Computed values

## monoclinic In3AlGa2Sb6 [C2]
DFT (PBEsol) results
mixing energy relative to InGaSb2 and InAlSb2 in the P-4m2 structure: 1.004 meV/atom